First-principles data

Nb2NiSe5 [Cmcm, orthorhombic] by r2SCAN+rVV10 → field gradient Vzz (Ni) -3.41 ×10²¹ V/m², field gradient's asymmetry (Ni) 0.60, quadrupole coupling size (Ni) 13.4 MHz, highest NQR line (Ni) 7.07 MHz, field gradient Vzz (Nb) -4.02 ×10²¹ V/m², field gradient's asymmetry (Nb) 0.53
La3ScSe4 [Cmmm, orthorhombic] by r2SCAN+rVV10 → field gradient Vzz (Sc) -0.36 ×10²¹ V/m², field gradient's asymmetry (Sc) 0.01, quadrupole coupling size (Sc) 1.92 MHz, highest NQR line (Sc) 0.410 MHz
SrCa2Ag2Sn2 [R-3m, rhombohedral] by r²SCAN → field gradient Vzz (Sr) -0.53 ×10²¹ V/m², field gradient's asymmetry (Sr) 0.00, quadrupole coupling size (Sr) 3.89 MHz, highest NQR line (Sr) 0.648 MHz, field gradient Vzz (Ca) 0.71 ×10²¹ V/m², field gradient's asymmetry (Ca) 0.00
Ag7MnF12 [P-1, triclinic] by r2SCAN+U → field gradient Vzz (Mn) 1.11 ×10²¹ V/m², field gradient's asymmetry (Mn) 0.69, quadrupole coupling size (Mn) 8.88 MHz, highest NQR line (Mn) 2.47 MHz